Calculated properties

cubic Be4PoTe3 (110) [P-43m] by r2SCAN+rVV10 => surface energy per unit area 0.55 J m⁻²
tetragonal AgLa15O24 (211) [I4/m] by r2SCAN (remark: may be polar) => surface energy per unit area 1.05 J m⁻²
tetragonal Cu5NiGe2 (111) [P4/mmm], no spin by r2SCAN => surface energy per unit area 1.25 J m⁻²
CoNi2CuGa6 [P3m1], (01-12) surface, no spin by r2SCAN => surface energy per unit area 1.31 J m⁻²
monoclinic AcSBr (111) [P21/c] by r2SCAN+rVV10 => surface energy per unit area 0.53 J m⁻²
monoclinic ordered PtGe0.5Si0.5 (10-1) [P21/m] by r2SCAN => surface energy per unit area 1.23 J m⁻²
hexagonal TaHfYB6 (21-31) [P-6m2] by r2SCAN => surface energy per unit area 2.76 J m⁻²
cubic Zn3Co (211) [Pm-3m] by r2SCAN+rVV10 => surface energy per unit area 1.62 J m⁻²
C40 NbGe2 (11-20) by r2SCAN+rVV10 => surface energy per unit area 1.90 J m⁻²
orthorhombic Co8Nb5Ti3Li3Si8 (100) [Amm2], no spin by r2SCAN (remark: may be polar) => surface energy per unit area 2.50 J m⁻²
hexagonal SnTi2N (10-11) [P63/mmc] by r2SCAN => surface energy per unit area 1.40 J m⁻²
tetragonal Tc2Nb2Sc (110) [I4/mmm] by r2SCAN => surface energy per unit area 2.33 J m⁻²
orthorhombic RuGa2CsO6 (001) [Cmcm] by r2SCAN+rVV10 (remark: may be polar) => surface energy per unit area 0.83 J m⁻²
trigonal Hf6LaN9 (0001) [P-31m] by PBEsol => surface energy per unit area 0.88 J m⁻²
tetragonal Al2Ru2Si (105) [I4/mmm] by r2SCAN => surface energy per unit area 1.80 J m⁻²
orthorhombic GaZr (010) [Cmcm] by r2SCAN => surface energy per unit area 1.52 J m⁻²
K2BeH4 [Pnma], (210) surface by r2SCAN => surface energy per unit area 0.31 J m⁻²
triclinic Be3ZnCd4S8 (100) [P1] by r2SCAN+rVV10 => surface energy per unit area 0.59 J m⁻²
tetragonal Cu2Pd2Er5 (001) [I4/mmm] by r2SCAN => surface energy per unit area 0.86 J m⁻²
tetragonal Mn7Si2B6 (001) [I-4m2] by r2SCAN => surface energy per unit area 1.93 J m⁻²
orthorhombic Re5WHf2Y (111) [C2221] by r2SCAN => surface energy per unit area 2.87 J m⁻²
K2GaAlTe4 [I-42m], (301) surface by r2SCAN+rVV10 => surface energy per unit area 0.38 J m⁻²
Cu4ZnSi2S7 [Cc], (130) surface by r2SCAN => surface energy per unit area 0.46 J m⁻²
Nb3Ni2Si [Fd-3m], (110) surface, no spin by PBEsol => surface energy per unit area 2.68 J m⁻²
Ca3Al2Te2O12 [P1], (11-1) surface by r2SCAN (remark: may be polar) => surface energy per unit area 1.44 J m⁻²
orthorhombic Hf2KS4 (001) [Pnma] by r2SCAN => surface energy per unit area 0.44 J m⁻²
anti-NiAs-type RhB (11-23) by r2SCAN+rVV10 => surface energy per unit area 2.51 J m⁻²
monoclinic Hf8N (001) [P2/m] by r2SCAN => surface energy per unit area 1.95 J m⁻²
orthorhombic AlGaO3 (001) [Pna21] by r2SCAN (remark: may be polar) => surface energy per unit area 1.61 J m⁻²
orthorhombic Cu2SrO3 (111) [Cmmm] by r2SCAN+U => surface energy per unit area 0.88 J m⁻²
tetragonal HfBa2O4 (001) [I4/mmm] by PBEsol => surface energy per unit area 0.58 J m⁻²
orthorhombic SnSr3O5 (100) [Imma] by r2SCAN => surface energy per unit area 0.89 J m⁻²